Si(110), with one H on each top Si atom versus amorphous HfO2 with 6.7 OH per nm², initial uptake of MoO2Cl2 with no inhibitor, precursor at 10 Pa
functional: transition-state theory on r2SCAN+rVV10 (no better than guessing on published processes)
remark: this method missed its lab check on sticking probabilities; first steps on ideal surfaces, not a film's selectivity; one patch of a glass that a learned potential made; this approach missed its lab check on selectivity; uptake on H-terminated Si(110) is rough
log10 of the uptake rate on H-terminated Si(110) over that on HfO2 (250 °C): -10.6
log10 of the uptake rate on H-terminated Si(110) over that on HfO2 (400 °C): -9.2
log10 of the uptake rate on H-terminated Si(110) over that on HfO2 (550 °C): -8.2